aqueous cleavage of the Ge-Si bond of GeH-Si at a corner of a ten-atom cage cut from silicon and capped with H, as on a (111) face, with Si elsewhere (a cluster model of SiGe) by HF2⁻, 1 M etchant, +3 explicit H2O, direct reaction, no adduct formed / ωB97M-V/SMD//B3LYP-D4 (remark: this method missed its lab check) / Gibbs energy of the reactant complex relative to the separated reactants (25 °C): 28.5 kJ/mol / Gibbs energy of the transition state relative to the separated reactants (Ge-F forms, Ge-Si breaks and H transfer, 25 °C): 168.7 kJ/mol / Gibbs energy of the product complex relative to the separated reactants (25 °C): 36.0 kJ/mol
aqueous-phase reaction of HF with Si(SiH3)2(OH)-SiH3 (Si cluster model) that breaks the Si-Si bond, associative pathway, 2 additional explicit waters, etchant concentration 1 mol/L / LC-ωPBE-D3(BJ)/SMD//B3LYP-D4 (remark: this method missed its lab check) / Gibbs energy of the reactant complex relative to the separated reactants (25 °C): 22.4 kJ/mol / Gibbs energy of the first transition state relative to the separated reactants (Si-F forms and 2 H transfers, 25 °C): 76.9 kJ/mol / Gibbs energy of the intermediate relative to the separated reactants (adduct, 25 °C): 76.0 kJ/mol / Gibbs energy of the second transition state relative to the separated reactants (Si-Si breaks and 2 H transfers, 25 °C): 124.7 kJ/mol / Gibbs energy of the product complex relative to the separated reactants (25 °C): -71.0 kJ/mol
the aqueous oxidation of the Ge-Si bond of Ge(SiH3)(OH)2-SiH3 (a cluster model of SiGe) by H2SO5, 3 further explicit waters, etchant at 1 mol/L, its parts already together, multistep oxidation / PBE0-D3(BJ)/SMD//B3LYP-D4 (remark: this method missed its lab check) / Gibbs energy of the reactant complex relative to the separated reactants (25 °C): -0.6 kJ/mol / Gibbs energy of the first transition state relative to the separated reactants (Ge-O forms and H transfer, 25 °C): 40.1 kJ/mol / Gibbs energy of the intermediate relative to the separated reactants (adduct, 25 °C): 12.6 kJ/mol / Gibbs energy of the second transition state relative to the separated reactants (Si-O forms, Ge-Si breaks, O-O breaks and H transfer, 25 °C): 78.5 kJ/mol / Gibbs energy of the product complex relative to the separated reactants (25 °C): -444.9 kJ/mol
H3PO4 attack on an Al(OH)F(H2O)-OAl(OH)2(H2O) cluster representing Al2O3 with Al–O bond rupture in aqueous medium, 3 added explicit waters, c(etchant) = 1 mol/L, via initial addition of the new group to the metal / ωB97M-V/SMD//B3LYP-D4 (remark: this method missed its lab check; includes the metal's uptake of water; the metal may hold too few waters; forms with a further bridge, which can be much lower, were left out) / Gibbs energy of the reactant complex relative to the separated reactants (25 °C): -17.7 kJ/mol / Gibbs energy of the first transition state relative to the separated reactants (Al-O forms, 25 °C): 1.9 kJ/mol / Gibbs energy of the intermediate relative to the separated reactants (with the bond whole and a new group other than water on the metal, 25 °C): -62.4 kJ/mol / Gibbs energy of the second transition state relative to the separated reactants (Al-O breaks and H transfer, 25 °C): -16.3 kJ/mol / Gibbs energy of the product complex relative to the separated reactants (25 °C): -30.0 kJ/mol
cleavage of the Si–N bond by aqueous OH⁻ in the Si(CH3)(OH)2-NHSiH3 cluster model of SiCN, associative pathway, 3 additional explicit waters, etchant concentration 1 mol/L / ωB97M-V/C-PCM//B3LYP-D4 (remark: this method missed its lab check) / Gibbs energy of the reactant complex relative to the separated reactants (25 °C): 5.5 kJ/mol / Gibbs energy of the first transition state relative to the separated reactants (Si-O forms, 25 °C): 52.9 kJ/mol / Gibbs energy of the intermediate relative to the separated reactants (adduct, 25 °C): 36.5 kJ/mol / Gibbs energy of the second transition state relative to the separated reactants (Si-N breaks and H transfer, 25 °C): 67.7 kJ/mol / Gibbs energy of the product complex relative to the separated reactants (25 °C): -31.3 kJ/mol
the aqueous oxidation of the Si-Sn bond of SiH2(OH)-SnH3 (a cluster model of SiGeSn) by HO2⁻, 3 further explicit waters, etchant at 1 mol/L, multistep oxidation / ωB97M-V/SMD//B3LYP-D4 (remark: this method missed its lab check) / Gibbs energy of the reactant complex relative to the separated reactants (25 °C): -13.3 kJ/mol / Gibbs energy of the first transition state relative to the separated reactants (Si-O forms, 25 °C): 18.4 kJ/mol / Gibbs energy of the first intermediate relative to the separated reactants (adduct, 25 °C): -8.2 kJ/mol / Gibbs energy of the second transition state relative to the separated reactants (Si-Sn breaks, 25 °C): 3.7 kJ/mol / Gibbs energy of the second intermediate relative to the separated reactants (with the bond broken and a new group on the center, 25 °C): -47.9 kJ/mol / Gibbs energy of the third transition state relative to the separated reactants (Sn-O forms and O-O breaks, 25 °C): -8.0 kJ/mol
aqueous cleavage of the Si-H bond of Si-H on the dimer of a nine-atom cage cut from Si(100) and capped with H (a cluster model of silicon) by F⁻, associative pathway, 3 additional explicit waters, etchant concentration 1 mol/L / ωB97M-V/SMD//B3LYP-D4 (remark: this method missed its lab check) / Gibbs energy of the reactant complex relative to the separated reactants (25 °C): 30.8 kJ/mol / Gibbs energy of the first transition state relative to the separated reactants (Si-O forms and 2 H transfers, 25 °C): 104.1 kJ/mol / Gibbs energy of the first intermediate relative to the separated reactants (adduct, 25 °C): 97.2 kJ/mol / Gibbs energy of the second transition state relative to the separated reactants (Si-F forms, Si-O breaks and 3 H transfers, 25 °C): 146.6 kJ/mol / Gibbs energy of the second intermediate relative to the separated reactants (adduct, 25 °C): 47.9 kJ/mol / Gibbs energy of the third transition state relative to the separated reactants (Si-H breaks and H transfer, 25 °C): 138.2 kJ/mol
Si-Si bond oxidation by peracetic acid in water (Si cluster model Si(OH)2F-SiH3), 3 more waters included explicitly, 1 mol dm⁻³ etchant, oxidation proceeds stepwise / PBE0-D3(BJ)/SMD//B3LYP-D4 (remark: this method missed its lab check) / Gibbs energy of the reactant complex relative to the separated reactants (25 °C): 12.1 kJ/mol / Gibbs energy of the first transition state relative to the separated reactants (Si-O forms and 2 H transfers, 25 °C): 46.7 kJ/mol / Gibbs energy of the intermediate relative to the separated reactants (adduct, 25 °C): 44.8 kJ/mol / Gibbs energy of the second transition state relative to the separated reactants (Si-O forms, Si-Si breaks, O-O breaks and H transfer, 25 °C): 51.8 kJ/mol / Gibbs energy of the product complex relative to the separated reactants (25 °C): -519.2 kJ/mol
reaction of SiH3-NHSiH3 (H-rich nitride or polysilazane model cluster) with liquid water to break the Si–N bond, neat H₂O, associative path, 3 added explicit H₂O / LC-ωPBE-D3(BJ)/SMD//B3LYP-D4 (remark: this method missed its lab check) / Gibbs energy of the reactant complex relative to the separated reactants (25 °C): 20.6 kJ/mol / Gibbs energy of the first transition state relative to the separated reactants (Si-O forms and 4 H transfers, 25 °C): 92.3 kJ/mol / Gibbs energy of the first intermediate relative to the separated reactants (adduct, 25 °C): 9.8 kJ/mol / Gibbs energy of the second transition state relative to the separated reactants (Si-O forms, 25 °C): 90.3 kJ/mol / Gibbs energy of the second intermediate relative to the separated reactants (adduct, 25 °C): 73.5 kJ/mol / Gibbs energy of the product complex relative to the separated reactants (25 °C): -4.1 kJ/mol
H3O⁺-promoted hydrolysis of the Si–N bond of the Si3N4 model cluster Si(NHSiH3)(OH)2-NHSiH3 in water, associative pathway, 3 additional explicit waters, etchant concentration 1 mol/L / LC-ωPBE-D3(BJ)/SMD//B3LYP-D4 (remark: this method missed its lab check) / Gibbs energy of the reactant complex relative to the separated reactants (25 °C): 24.4 kJ/mol / Gibbs energy of the first transition state relative to the separated reactants (Si-O forms, 25 °C): 43.0 kJ/mol / Gibbs energy of the first intermediate relative to the separated reactants (adduct, 25 °C): 29.3 kJ/mol / Gibbs energy of the second intermediate relative to the separated reactants (adduct, 25 °C): 45.1 kJ/mol / Gibbs energy of the third intermediate relative to the separated reactants (adduct, 25 °C): -5.1 kJ/mol / Gibbs energy of the product complex relative to the separated reactants (25 °C): -24.8 kJ/mol
aqueous-phase Ti–O bond breaking by the HF2⁻ anion in titanium silicate modeled by the Ti(OH)3-OSi(OH)3 cluster, 3 added explicit waters, c(etchant) = 1 mol/L, via initial addition of the new group to the metal / LC-ωPBE-D3(BJ)/SMD//B3LYP-D4 (remark: this method missed its lab check; includes the metal's uptake of water; the metal may hold too few waters; forms with a further bridge, which can be much lower, were left out) / Gibbs energy of the reactant complex relative to the separated reactants (25 °C): -2.9 kJ/mol / Gibbs energy of the first transition state relative to the separated reactants (Ti-F forms, 25 °C): 14.1 kJ/mol / Gibbs energy of the first intermediate relative to the separated reactants (with the bond whole and a new group other than water on the metal, 25 °C): -29.5 kJ/mol / Gibbs energy of the second transition state relative to the separated reactants (Ti-F forms, 25 °C): -9.5 kJ/mol / Gibbs energy of the second intermediate relative to the separated reactants (with the bond whole and a new group other than water on the metal, 25 °C): -50.7 kJ/mol / Gibbs energy of the third transition state relative to the separated reactants (2 H transfers, 25 °C): -1.3 kJ/mol
aqueous cleavage of the Si-O bond of SiH-O at a corner of the cage Si4O6, whose other corners bear H (a cluster model of hydrogen silsesquioxane) by HF2⁻, associative pathway, 3 additional explicit waters, etchant concentration 1 mol/L / ωB97M-V/SMD//B3LYP-D4 (remark: this method missed its lab check) / Gibbs energy of the reactant complex relative to the separated reactants (25 °C): 29.5 kJ/mol / Gibbs energy of the intermediate relative to the separated reactants (adduct, 25 °C): 2.1 kJ/mol / Gibbs energy of the second transition state relative to the separated reactants (Si-O breaks, 25 °C): 10.4 kJ/mol / Gibbs energy of the product complex relative to the separated reactants (25 °C): -72.5 kJ/mol
the aqueous cleavage of the Si-O bond of Si(OSiH3)(OH)2-OSiH3 (a cluster model of SiO2) by acid hydrolysis with H3O⁺, 3 further explicit waters, etchant at 1 mol/L, associative path / LC-ωPBE-D3(BJ)/SMD//B3LYP-D4 (remark: this method missed its lab check; probably too high, as the hydronium must stay beside the bond) / Gibbs energy of the reactant complex relative to the separated reactants (25 °C): 32.8 kJ/mol / Gibbs energy of the first transition state relative to the separated reactants (Si-O forms, 25 °C): 86.6 kJ/mol / Gibbs energy of the first intermediate relative to the separated reactants (adduct, 25 °C): 83.7 kJ/mol / Gibbs energy of the second transition state relative to the separated reactants (H transfer, 25 °C): 86.7 kJ/mol / Gibbs energy of the second intermediate relative to the separated reactants (adduct, 25 °C): 76.5 kJ/mol / Gibbs energy of the third transition state relative to the separated reactants (Si-O breaks and H transfer, 25 °C): 83.9 kJ/mol
the aqueous cleavage of the Si-O bond of Si(OSi(OH)3)2(OH)-OSi(OH)3 (a cluster model of SiO2) by acid hydrolysis with H3O⁺, 3 further explicit waters, etchant at 1 mol/L, associative path / LC-ωPBE-D3(BJ)/SMD//B3LYP-D4 (remark: this method missed its lab check; probably too high, as the hydronium must stay beside the bond) / Gibbs energy of the reactant complex relative to the separated reactants (25 °C): 30.9 kJ/mol / Gibbs energy of the first transition state relative to the separated reactants (Si-O forms, 25 °C): 97.6 kJ/mol / Gibbs energy of the first intermediate relative to the separated reactants (adduct, 25 °C): 93.9 kJ/mol / Gibbs energy of the second intermediate relative to the separated reactants (adduct, 25 °C): 93.9 kJ/mol / Gibbs energy of the third transition state relative to the separated reactants (Si-O breaks and H transfer, 25 °C): 95.9 kJ/mol / Gibbs energy of the product complex relative to the separated reactants (25 °C): 51.2 kJ/mol
the aqueous oxidation of the Ge-Si bond of Ge(SiH3)2F-SiH3 (a cluster model of SiGe) by peracetic acid, 3 further explicit waters, etchant at 1 mol/L, multistep oxidation / PBE0-D3(BJ)/SMD//B3LYP-D4 (remark: this method missed its lab check) / Gibbs energy of the reactant complex relative to the separated reactants (25 °C): 25.4 kJ/mol / Gibbs energy of the first transition state relative to the separated reactants (Si-O forms and H transfer, 25 °C): 69.2 kJ/mol / Gibbs energy of the intermediate relative to the separated reactants (with the bond whole, 25 °C): 68.3 kJ/mol / Gibbs energy of the second transition state relative to the separated reactants (Ge-O forms, Ge-Si breaks, O-O breaks and H transfer, 25 °C): 72.5 kJ/mol / Gibbs energy of the product complex relative to the separated reactants (25 °C): -404.8 kJ/mol
reaction of the WO3 model cluster WO2(OH)-OWO2OH with two molecules of HF in water that breaks the W–O bond, microsolvated by 3 additional H2O, c(preassociated etchant) = 1 mol/L, entering ligand first adds to the metal center / LC-ωPBE-D3(BJ)/SMD//B3LYP-D4 (remark: this method missed its lab check; includes the metal's uptake of water; the metal may hold too few waters; forms with a further bridge, which can be much lower, were left out) / Gibbs energy of the reactant complex relative to the separated reactants (25 °C): 11.4 kJ/mol / Gibbs energy of the first intermediate relative to the separated reactants (with the bond whole and a new group other than water on the metal, 25 °C): -44.5 kJ/mol / Gibbs energy of the second transition state relative to the separated reactants (3 H transfers, 25 °C): -1.2 kJ/mol / Gibbs energy of the second intermediate relative to the separated reactants (with the bond whole and a new group other than water on the metal, 25 °C): -14.5 kJ/mol / Gibbs energy of the product complex relative to the separated reactants (25 °C): -8.9 kJ/mol
H3O⁺-mediated Sn–O bond hydrolysis in Sn(OH)3–OSn(OH)3 (SnO2 cluster model) in aqueous solution, no further explicit waters, etchant at 1 mol/L, hydrolysis / ωB97M-V/C-PCM//B3LYP-D4 (remark: this method missed its lab check; includes the metal's uptake of water; the metal may hold too few waters; with so few waters the separated reactants lie too high, so the etchant seems too reactive; forms with a further bridge, which can be much lower, were left out) / Gibbs energy of the reactant complex relative to the separated reactants (25 °C): -73.4 kJ/mol / Gibbs energy of the transition state relative to the separated reactants (Sn-O breaks and H transfer, 25 °C): -14.0 kJ/mol / Gibbs energy of the product complex relative to the separated reactants (25 °C): -4.4 kJ/mol
the aqueous oxidation of the Ge-Si bond of Ge(SiH3)F2-SiH3 (a cluster model of SiGe) by HO2⁻, 3 further explicit waters, etchant at 1 mol/L, multistep oxidation / ωB97M-V/C-PCM//B3LYP-D4 (remark: this method missed its lab check) / Gibbs energy of the reactant complex relative to the separated reactants (25 °C): 3.6 kJ/mol / Gibbs energy of the first intermediate relative to the separated reactants (adduct, 25 °C): -40.6 kJ/mol / Gibbs energy of the second transition state relative to the separated reactants (Si-O forms, Ge-Si breaks and Ge-O breaks, 25 °C): 10.8 kJ/mol / Gibbs energy of the second intermediate relative to the separated reactants (with the bond broken and nothing in its place, 25 °C): -65.0 kJ/mol / Gibbs energy of the third transition state relative to the separated reactants (Ge-O forms and O-O breaks, 25 °C): -17.3 kJ/mol / Gibbs energy of the product complex relative to the separated reactants (25 °C): -515.1 kJ/mol
Si–O bond scission by OH⁻(aq) in the As-doped oxide cluster model Si(OH)3-OAs(OH)2, associative pathway, 3 additional explicit waters, etchant concentration 1 mol/L / ωB97M-V/C-PCM//B3LYP-D4 (remark: this method missed its lab check) / Gibbs energy of the reactant complex relative to the separated reactants (25 °C): -33.9 kJ/mol / Gibbs energy of the first transition state relative to the separated reactants (Si-O forms and H transfer, 25 °C): 8.5 kJ/mol / Gibbs energy of the intermediate relative to the separated reactants (adduct, 25 °C): -7.4 kJ/mol / Gibbs energy of the second transition state relative to the separated reactants (Si-O breaks, 25 °C): 5.6 kJ/mol / Gibbs energy of the product complex relative to the separated reactants (25 °C): -25.0 kJ/mol
Ge-Si bond rupture by the HF2⁻ anion in aqueous media for the native-oxide-capped SiGe cluster model Ge(OSiH3)(SiH3)2-SiH3, associative pathway, 3 additional explicit waters, etchant concentration 1 mol/L / LC-ωPBE-D3(BJ)/SMD//B3LYP-D4 (remark: this method missed its lab check) / Gibbs energy of the reactant complex relative to the separated reactants (25 °C): 32.6 kJ/mol / Gibbs energy of the first transition state relative to the separated reactants (Ge-F forms and 2 H transfers, 25 °C): 40.0 kJ/mol / Gibbs energy of the intermediate relative to the separated reactants (adduct, 25 °C): 40.3 kJ/mol / Gibbs energy of the second transition state relative to the separated reactants (Ge-F forms, Ge-Si breaks and 2 H transfers, 25 °C): 165.6 kJ/mol / Gibbs energy of the product complex relative to the separated reactants (25 °C): 4.0 kJ/mol
the aqueous cleavage of the Hf-O bond of Hf(OH)3-OY(OH)2(H2O) (a cluster model of doped or mixed HfO2) by water, 3 further explicit waters, in pure water, hydrolysis / PBE0-D3(BJ)/SMD//B3LYP-D4 (remark: this method missed its lab check; includes the metal's uptake of water; the metal may hold too few waters; forms with a further bridge, which can be much lower, were left out) / Gibbs energy of the reactant complex relative to the separated reactants (25 °C): -91.5 kJ/mol / Gibbs energy of the transition state relative to the separated reactants (Hf-O breaks, 25 °C): -37.0 kJ/mol / Gibbs energy of the product complex relative to the separated reactants (25 °C): -46.3 kJ/mol
the aqueous cleavage of the Si-O bond of Si(OH)3-OSi(OH)3 (a cluster model of SiO2) by acetic acid, 3 further explicit waters, etchant at 1 mol/L, associative path / r2SCAN-D4/SMD//B3LYP-D4 (remark: this method missed its lab check) / Gibbs energy of the reactant complex relative to the separated reactants (25 °C): -0.3 kJ/mol / Gibbs energy of the first transition state relative to the separated reactants (Si-O forms, 25 °C): 51.6 kJ/mol / Gibbs energy of the first intermediate relative to the separated reactants (adduct, 25 °C): 46.2 kJ/mol / Gibbs energy of the second transition state relative to the separated reactants (H transfer, 25 °C): 57.6 kJ/mol / Gibbs energy of the second intermediate relative to the separated reactants (adduct, 25 °C): 60.5 kJ/mol / Gibbs energy of the third transition state relative to the separated reactants (Si-O breaks, 25 °C): 68.5 kJ/mol
the aqueous cleavage of the Si-N bond of Si(NH2)F2-NHSiH3 (a cluster model of silicon nitride) by OH⁻, 3 further explicit waters, etchant at 1 mol/L, associative path / PBE0-D3(BJ)/SMD//B3LYP-D4 (remark: this method missed its lab check) / Gibbs energy of the reactant complex relative to the separated reactants (25 °C): 24.4 kJ/mol / Gibbs energy of the first transition state relative to the separated reactants (Si-O forms and H transfer, 25 °C): 45.3 kJ/mol / Gibbs energy of the first intermediate relative to the separated reactants (adduct, 25 °C): -36.9 kJ/mol / Gibbs energy of the second transition state relative to the separated reactants (H transfer, 25 °C): 7.6 kJ/mol / Gibbs energy of the second intermediate relative to the separated reactants (adduct, 25 °C): 7.9 kJ/mol / Gibbs energy of the third transition state relative to the separated reactants (Si-N breaks and H transfer, 25 °C): 9.3 kJ/mol
aqueous cleavage of the Si-O bond of Si(OH)2-O in the ring Si(OH)2O(Si(OH)2O) (a cluster model of strained SiO2) by water, neat H₂O, associative path, 3 added explicit H₂O / ωB97M-V/SMD//B3LYP-D4 (remark: this method missed its lab check) / Gibbs energy of the reactant complex relative to the separated reactants (25 °C): -4.1 kJ/mol / Gibbs energy of the first transition state relative to the separated reactants (Si-O forms, 25 °C): 11.0 kJ/mol / Gibbs energy of the first intermediate relative to the separated reactants (adduct, 25 °C): 5.4 kJ/mol / Gibbs energy of the second intermediate relative to the separated reactants (adduct, 25 °C): 12.6 kJ/mol / Gibbs energy of the product complex relative to the separated reactants (25 °C): -82.7 kJ/mol
hydrolytic scission of the Si–Si bond of the silicon model cluster Si(SiH3)F2-SiH3 in water with F⁻ assistance, associative pathway, 3 additional explicit waters, etchant concentration 1 mol/L / PBE0-D3(BJ)/SMD//B3LYP-D4 (remark: this method missed its lab check) / Gibbs energy of the reactant complex relative to the separated reactants (25 °C): 29.5 kJ/mol / Gibbs energy of the first transition state relative to the separated reactants (Si-O forms and 2 H transfers, 25 °C): 36.9 kJ/mol / Gibbs energy of the first intermediate relative to the separated reactants (adduct, 25 °C): 8.0 kJ/mol / Gibbs energy of the second transition state relative to the separated reactants (Si-Si breaks, 25 °C): 54.2 kJ/mol / Gibbs energy of the second intermediate relative to the separated reactants (with the bond broken and a new group on the center, 25 °C): 41.5 kJ/mol / Gibbs energy of the product complex relative to the separated reactants (25 °C): -86.7 kJ/mol
HF attack on a Sn(OH)3-OSn(OH)3 cluster representing SnO2 with Sn–O bond rupture in aqueous medium, 2 added explicit waters, c(etchant) = 1 mol/L, via initial addition of the new group to the metal / ωB97M-V/C-PCM//B3LYP-D4 (remark: this method missed its lab check; includes the metal's uptake of water; the metal may hold too few waters; forms with a further bridge, which can be much lower, were left out) / Gibbs energy of the reactant complex relative to the separated reactants (25 °C): -36.2 kJ/mol / Gibbs energy of the first transition state relative to the separated reactants (Sn-F forms and H transfer, 25 °C): -38.9 kJ/mol / Gibbs energy of the intermediate relative to the separated reactants (with the bond whole and a new group other than water on the metal, 25 °C): -104.4 kJ/mol / Gibbs energy of the second transition state relative to the separated reactants (Sn-O breaks, 25 °C): -59.5 kJ/mol / Gibbs energy of the product complex relative to the separated reactants (25 °C): -56.9 kJ/mol
the aqueous cleavage of the Si-N bond of Si(OH)2F-NHSiH3 (a cluster model of silicon nitride) by HF2⁻, 3 further explicit waters, etchant at 1 mol/L, associative path / LC-ωPBE-D3(BJ)/SMD//B3LYP-D4 (remark: this method missed its lab check) / Gibbs energy of the reactant complex relative to the separated reactants (25 °C): 12.7 kJ/mol / Gibbs energy of the first transition state relative to the separated reactants (Si-F forms and H transfer, 25 °C): 40.9 kJ/mol / Gibbs energy of the first intermediate relative to the separated reactants (adduct, 25 °C): 12.9 kJ/mol / Gibbs energy of the second transition state relative to the separated reactants (2 H transfers, 25 °C): 28.7 kJ/mol / Gibbs energy of the second intermediate relative to the separated reactants (adduct, 25 °C): -3.4 kJ/mol / Gibbs energy of the third transition state relative to the separated reactants (Si-N breaks, 25 °C): 1.8 kJ/mol
the aqueous cleavage of the Si-O bond of Si(OSiH3)2(OH)-OSiH3 (a cluster model of SiO2) by water (helped by H3PO4), 3 further explicit waters, etchant at 1 mol/L, associative path / PBE0-D3(BJ)/SMD//B3LYP-D4 (remark: this method missed its lab check) / Gibbs energy of the reactant complex relative to the separated reactants (25 °C): 25.7 kJ/mol / Gibbs energy of the first transition state relative to the separated reactants (Si-O forms, 25 °C): 58.2 kJ/mol / Gibbs energy of the intermediate relative to the separated reactants (adduct, 25 °C): 56.6 kJ/mol / Gibbs energy of the second transition state relative to the separated reactants (Si-O breaks and 2 H transfers, 25 °C): 67.0 kJ/mol / Gibbs energy of the product complex relative to the separated reactants (25 °C): 18.9 kJ/mol
aqueous-phase reaction of F⁻ with Si(SiH3)(OH)2-SiH3 (Si cluster model) that breaks the Si-Si bond, associative pathway, 3 additional explicit waters, etchant concentration 1 mol/L / LC-ωPBE-D3(BJ)/SMD//B3LYP-D4 (remark: this method missed its lab check) / Gibbs energy of the reactant complex relative to the separated reactants (25 °C): 21.0 kJ/mol / Gibbs energy of the first transition state relative to the separated reactants (Si-F forms, 25 °C): 47.4 kJ/mol / Gibbs energy of the first intermediate relative to the separated reactants (adduct, 25 °C): 34.9 kJ/mol / Gibbs energy of the second transition state relative to the separated reactants (Si-Si breaks, 25 °C): 67.0 kJ/mol / Gibbs energy of the second intermediate relative to the separated reactants (with the bond broken and a new group on the center, 25 °C): 45.9 kJ/mol / Gibbs energy of the third transition state relative to the separated reactants (H transfer, 25 °C): 45.4 kJ/mol
aqueous cleavage of the Si-O bond of Si-OH at a corner of the cage Si4O6, whose other corners bear H (a cluster model of SiO2) by F⁻, associative pathway, 3 additional explicit waters, etchant concentration 1 mol/L / ωB97M-V/C-PCM//B3LYP-D4 (remark: this method missed its lab check) / Gibbs energy of the reactant complex relative to the separated reactants (25 °C): 8.8 kJ/mol / Gibbs energy of the first transition state relative to the separated reactants (Si-F forms, 25 °C): 31.0 kJ/mol / Gibbs energy of the first intermediate relative to the separated reactants (adduct, 25 °C): -4.1 kJ/mol / Gibbs energy of the second transition state relative to the separated reactants (Si-O forms, 25 °C): 14.9 kJ/mol / Gibbs energy of the second intermediate relative to the separated reactants (adduct, 25 °C): 9.6 kJ/mol / Gibbs energy of the third transition state relative to the separated reactants (3 H transfers, 25 °C): 50.6 kJ/mol
aqueous cleavage of the Si-Br bond of Si(SiH3)3-Br (a cluster model of silicon after a halogen's etch) by HO2⁻ (keeping its O-O bond), associative pathway, 3 additional explicit waters, etchant concentration 1 mol/L / ωB97M-V/C-PCM//B3LYP-D4 (remark: this method missed its lab check) / Gibbs energy of the reactant complex relative to the separated reactants (25 °C): 27.5 kJ/mol / Gibbs energy of the intermediate relative to the separated reactants (adduct, 25 °C): -14.6 kJ/mol / Gibbs energy of the second transition state relative to the separated reactants (Si-Br breaks and H transfer, 25 °C): -4.8 kJ/mol / Gibbs energy of the product complex relative to the separated reactants (25 °C): -87.3 kJ/mol
the aqueous oxidation of the Ge-Si bond of Ge(SiH3)F2-SiH3 (a cluster model of SiGe) by peracetic acid, 3 further explicit waters, etchant at 1 mol/L, multistep oxidation / LC-ωPBE-D3(BJ)/SMD//B3LYP-D4 (remark: this method missed its lab check) / Gibbs energy of the reactant complex relative to the separated reactants (25 °C): 22.5 kJ/mol / Gibbs energy of the first transition state relative to the separated reactants (Si-O forms and H transfer, 25 °C): 54.6 kJ/mol / Gibbs energy of the first intermediate relative to the separated reactants (with the bond whole, 25 °C): 53.5 kJ/mol / Gibbs energy of the second intermediate relative to the separated reactants (with the bond broken and nothing in its place, 25 °C): 57.6 kJ/mol / Gibbs energy of the third transition state relative to the separated reactants (Ge-O forms, O-O breaks and H transfer, 25 °C): 94.9 kJ/mol / Gibbs energy of the product complex relative to the separated reactants (25 °C): -430.9 kJ/mol